Computed values

YRhCuSi2 (I-4m2), with the lattice vectors of YAuCuSi2 by hybrid DFT (HSE06) => calculated band gap 0.0 eV